DFT results

When Nb solute in orthorhombic MoN (space group Pnma, no. 62) (rich limits set by the pure elements or spontaneous vacancies, ignoring other compounds) is calculated with RPBE on r2SCAN geometries (remark: not checked against measurements; the perfect host can distort, which makes this less sure; this route is in doubt), the equilibrium E$_{a}$ for interstitial diffusion from the ground-state site, Mo-rich is 10.12 eV and the equilibrium E$_{a}$ for interstitial diffusion from the ground-state site, N-rich is 10.56 eV.

We ran r2SCAN molecular dynamics on the Hf primary knock-on atom (PKA) in HfO$_{2}$ (monoclinic baddeleyite structure, axes a < b < c, β = 99°, bonded to 7 O, 192-atom cell at 0 K, kicked about 3° off [010], 38° from pointing at a bonded neighbour, on a line that passes 1.3 Å from the O atom 1.6 Å ahead, one trajectory after a recoil of 42.8 eV) and found that its distance of the primary knock-on atom (PKA) from its initial position at 92.12 fs is 3.62 angstrom, its distance of the primary knock-on atom (PKA) from its initial position at 137.05 fs is 3.62 angstrom, its distance of the primary knock-on atom (PKA) from its initial position at 207.14 fs is 3.23 angstrom, its distance of the primary knock-on atom (PKA) from its initial position at 311.03 fs is 3.01 angstrom and its distance of the primary knock-on atom (PKA) from its initial position at 465.94 fs is 2.76 angstrom.

When cadmium-doped γ-InSe, R3m, with Cd substituting for 6.25% of the In atoms (1.1×10²¹ /cm³) (bulk layered crystal, periodic array of neutral dopants, site beside 3 Se and 1 In (in its layer's lower half, along z), at the undoped r2SCAN+rVV10 lattice, site symmetry 3m) is calculated with r2SCAN on r2SCAN+rVV10 geometries (remark: not checked against measurements; another form is close in energy, and other methods may prefer it), the spin-orbit-induced change in the band-filling energy E$_{v}$ − E$_{F}$ of the undoped host at equivalent rigid-band hole doping is 0.014 eV.

We ran ωB97X-D3(BJ) on the encounter complex of the gas-phase protolysis WO$_{2}$Cl$_{2}$ + CH$_{3}$CH(CH$_{3}$)OH → WO$_{2}$(CH$_{3}$CH(CH$_{3}$)O)Cl + HCl (singlet) and found that its H–Cl distance (bond formed in the reaction) is 2.41 angstrom and its MBO(H–Cl) for the bond formed during the reaction is 0.04.

When C on O's site next to Ga on In's site in bixbyite In2O3 (space group Ia-3) (charge +4, C1 symmetry, local vibrational mode: the 2nd highest of 3 found about its light atoms) is calculated with RPBE at r2SCAN's lattice (remark: its lab check passed, but had no case like this; the defect has a further local mode, which wasn't calculated), the harmonic vibrational frequency is 1355 cm⁻¹.

We ran DFT-PBEsol on Sb_2 cluster on the clean InP(110) surface (lowest form found, unreacted with the surface) (remark: the same calculation in r2SCAN+rVV10 missed its lab check) and found that its energy released per atom when isolated adatoms aggregate into the cluster (positive if exothermic) is 0.41 eV, its energy required to detach a single atom from the cluster onto the bare surface as an isolated adatom is 0.83 eV and its E$_{b}$ = (E$_{slab}$ + n E$_{atom}$ − E$_{cluster}$/slab)/n is 2.66 eV.

We ran r2SCAN+rVV10 on the reaction Si-H* + Sb(OEt)3 → Si-Sb(OEt)2* + EtOH (ligand exchange on a hydrogen-ended surface) on Si(100)-(2×1):H, one H per surface dimer atom (1.18 nm² cell) (remark: not checked against measurements; includes a rearrangement after desorption) and found that its E$_{des}$ of the gaseous product is -0.42 eV.

When the surface reaction Al(N(CH$_{3}$)$_{2}$)2Cl(ads) → Al(N(CH$_{3}$)$_{2}$)2(ads) + Cl(ads) on RuAl(110) with mixed Al/Ru termination is calculated with rev-vdW-DF2 (remark: this method puts whole depositions too far uphill), the reaction energy with each species adsorbed separately is 0.40 eV.

We ran RPBE//rev-vdW-DF2 on O$_{2}$* → 2 O* on O-precovered Ir(211) (9.1 O/nm²) (1.09 nm² cell) (remark: the layer has a lower arrangement that the search missed; the layer rearranges into a higher form than its reference, and a lower one may exist; the search may have missed a lower arrangement of the layer) and found that its TS energy shift, covered minus clean surface, gas-referenced is 2.15 eV.

When cyclo[C(CH$_{2}$)CHCHCHCH](ads) on HfN(100), Hf/N-terminated is calculated with rev-vdW-DF2 (remark: this method missed its lab check on binding energies), the harmonic ΔG$_{ads}$ at 200 °C, 10 Pa is -1.97 eV, the harmonic ΔG$_{ads}$ at 300 °C, 10 Pa is -1.69 eV and the harmonic ΔG$_{ads}$ at 400 °C, 10 Pa is -1.43 eV.

We ran DD-r2SCAN on the C-Al pair (C$_{Si}$–Al$_{Si}$) in quartz (SiO$_{2}$) (space group P3$_{2}$21, no. 154) (net spin 1 μB at charge 0 and 0 μB at charge -1) (remark: one vibration describes it poorly; such values missed their lab check) and found that its Huang–Rhys factor on the q = 0 potential energy surface, starting from the q = -1 structure is 66, its 1D effective phonon energy ħΩ, charge 0, 0/-1 CCD is 30 meV, its Huang–Rhys factor on the q = -1 potential energy surface, starting from the q = 0 structure is 36, its 1D effective phonon energy ħΩ, charge -1, 0/-1 CCD is 70 meV and its photoluminescence linewidth at 0 K for recombination of a conduction-band electron with the defect in charge state 0 is 0.53 eV.

When He at a vacancy trap on the Zr sublattice of orthorhombic ZrSi$_{2}$ (space group Cmcm, no. 63) (He next to 10 Si) is calculated with PBEsol on rescaled r2SCAN geometries (remark: not checked against measurements), the vacancy trapping energy of interstitial helium neglecting zero-point energy (positive when trapping is favorable) is 2.22 eV and the energy released when the vacancy captures an interstitial He atom (positive if exothermic, with r²SCAN zero-point correction) is 2.26 eV.